Calculated properties

TbLiSe2(11-20) surface (R-3m), slab thickness = 4.0 Å
functional: PBEsol
net moment: 1.50 μB per atom